Calculated properties

Crystal  Symmetry  System  Method  Remark  Substitutional energy [eV]
Ti5HfN6  P-1  C_{N} center (next to 2 Hf and 4 Ti), 1 of 12 replaced  RPBE  doubtful: it includes the strain energy of another functional's geometry  1.12
HfVS4  P-3m1  Cr substituting for V, 1 in 4  rev-vdW-DF2  -  0.86
Hf2SiAs3  P-4m2  Pb substituting for As (8-fold site), 1 in 12  PET-OMAD-S (machine-learned potential)  -  2.37
Hf3Se4Te2  P-3m1  S_{Te} center, 1 of 8 replaced  PET-OMat-S (machine-learned potential)  doubtful: it includes the strain energy of another functional's geometry  -1.24
ordered Ta0.5Nb0.5C  P3m1  Sn_{Ta} center, 1 of 9 replaced  LAK  doubtful: it includes the strain energy of another functional's geometry  3.25
PtSnS3Se  Pm  Ti_{Sn} center, 1 of 4 replaced  PBE+D3(BJ)  -  -1.82
ordered Al0.25Ga0.75As  Pm-3m  Cd_{Al} center, 1 of 4 replaced  PBEsol  -  0.63
B2 RuAl  Pm-3m  Ni substituting for Ru, 1 in 16  PBEsol  -  -0.34
Sc6CdIn  P-6m2  Al substituting for In, 1 in 6  SevenNet-0 (machine-learned potential)  -  0.21
L21 AlFe2Nb  -  Ta_{Nb} center, 1 of 8 replaced  PBE  -  -0.21
WTaSe4  P-3m1  Cl_{Se} center (site 4 of 4), 1 of 24 replaced  PET-OMat-S (machine-learned potential)  doubtful: it includes the strain energy of another functional's geometry  -0.92
InAl2P3  Cm  Hf substituting for In (site 2 of 2), 1 in 6  r2SCAN  doubtful: it includes the strain energy of another functional's geometry  0.36
InSc2N3  P-3m1  Cd_{In} center, 1 of 6 replaced  PW91  doubtful: it includes the strain energy of another functional's geometry  1.41
Si5C  C2/m  As substituting for Si (site 1 of 5), 1 in 20  LDA  doubtful: it includes the strain energy of another functional's geometry  0.09
Mo6SnS8  R-3  Cl substituting for S (3-fold site), 1 in 16  PBE  -  -0.23
trigonal selenium  P3_121  P_{Se} center, 1 of 27 replaced  PBE+D3(BJ)  doubtful: it includes the strain energy of another functional's geometry  0.29